First-principles data

Q: What does r2SCAN + dilute-defect thermodynamics give for a Zr-on-Al antisite defect in zirconium trialuminide (Al₃Zr) (#221) (remark: not checked against measurements)?
A: The E_f,eff (low T, stoichiometric composition) is 1.02 eV.

Q: What does DFT (PBEsol) give for monoclinic (P21/c) ZrO2 with Ge on 6.25% of the cation sites (clamped to the polar phase's (111) plane at +3% biaxial strain, in its own lowest orientation, one quasi-random Zr30Ge2O64 cell) (remark: not checked against measurements)?
A: The short lattice constant of the pseudocubic cell is 4.979 Å, the pseudocubic lattice parameter bpc, with apc ≤ bpc ≤ cpc is 5.176 Å and the longest cell edge in the pseudocubic setting is 5.318 Å.

Q: What does one-shot HSE06 on r2SCAN+rVV10 orbitals and geometries give for an unsupported (210) nanosheet comprising 7 cationic layers of antipolar Pbca-HfO₂ (indexing cell: 10.0 × 5.2 × 5.0 Å, adsorbates: none) (remark: not checked against measurements; the k-mesh can miss a band edge)?
A: The electron affinity Eea of the termination with the higher vacuum energy, using the bulk conduction band edge is 1.08 eV and the electron affinity E_vac − EC (bulk EC, lower of the two faces' vacuum levels) is 0.97 eV.

Q: What does DFT-LDA give for wurtzite AlN co-doped with Ca (8.33% of cation sites) and Zr (8.33% of cation sites) (zero stress, single Al₄₀Ca₄Zr₄N₄₈ SQS, monodomain state) (remark: the same calculation in r2SCAN+rVV10 missed its lab check)?
A: The piezoelectric tensor component d33 is 11.1 pm/V, the piezoelectric tensor component d31 is -4.5 pm/V, the piezoelectric tensor component d15 is -4.2 pm/V and the effective d33,f of a film clamped by its substrate, along c is 7.05 pm/V.

Task: estimate the r2SCAN+rVV10 result for a free-standing (001) film of 2 cation layers cut from brookite (Pbca) TiO2 (indexed on a 9.2 × 5.4 × 5.1 Å cell, bare) (remark: not checked against measurements; the film left that phase as it relaxed, and what it became depends on the search).
Answer: effective coordination number in cation layer 1 from the surface, averaged over both faces 4.2

Q: What does transition-state theory on rev-vdW-DF2//r2SCAN+rVV10 give for the reaction [O]* + Mo(CO)6 → [O]Mo(CO)5* + CO at a full inhibitor layer of CF3COOH (bound by CF3COOH → C2OF3* + O* + ½ H2; 3.9 per nm²) on Mo(110) (clean surface) (10 Pa gas pressure, 1.54 nm² cell) (remark: not checked against measurements; with estimated vibrations)?
A: The log10(k/s⁻¹) from the adsorbed state at 250 °C is -11.4.

Q: What does r2SCAN+rVV10 give for one Na atom on a free-standing 1H-MoSe₂ sheet with an O impurity on one Se site of the upper surface (transition-state structure for through-plane migration across the sheet)?
A: The minimum Na–Mo distance is 2.51 Å and the sheet distortion energy (E_dist) is 5.42 eV.

Task: estimate the DFT (r2SCAN) result for the Ni vacancy on Ni/Si-terminated δ-Ni2Si(001) (ideal cut, lowest-energy termination) (remark: this method missed its lab check on pure metals' adatoms; a lower form of the defect may exist; this ideal face wouldn't be stable in equilibrium).
Answer: migration barrier along [010] 0.81 eV and E_f + Em, diffusion ∥ [010], stoichiometric, 300 °C 1.26 eV

Task: estimate the r2SCAN+rVV10 result for CoCp2 adsorbed on amorphous InGaZnO4 with 6.9 OH per nm² (molecular adsorption, coverage 0.86 nm⁻²) (remark: not checked against measurements; the gap nearly closes, so it's sensitive to the cell and method; one small patch, and a learned potential made the glass; the surface is metastable, as it has a lower form).
Answer: energy of adsorption, negative when adsorption is favorable -1.04 eV

Task: estimate the CCSD(T)//PBE0-D3(BJ) result for the gas-phase reaction Ti(OMe)4 + H2S → Ti(OMe)3(SH) + MeOH (remark: not checked against measurements; the saddle lies below the separated products; the barrier from the reactants' complex may be much higher).
Answer: Δ‡H (one step, 298 K, from separated reactants) 25.9 kJ mol⁻¹

As measured, Si (Fd-3m) has a defect level above the valence band of 1.056 eV (for P, donor) and a defect level below the conduction band of 45.5 meV (for P, donor, ground state).
Task: estimate the r2SCAN with HSE06 band edges + a hydrogenic model with r2SCAN's band mass result for P on Si's site in diamond cubic Si (Fd-3m) (remark: this method missed its lab check).
Answer: E(+/0) - E_VBM 1.11 eV and E_CBM - E(+/0) 0.03 eV

Q: What does r2SCAN (VASP) give for N interstitial at the (111) intrinsic stacking fault in ruthenium metal (Ru) (#225) (remark: not checked against measurements)?
A: The E_seg at the most favorable fault site, negative for attraction to the fault is 1.050 eV and the segregation energy at the lowest-energy site near the fault (negative = bound) is 0.112 eV.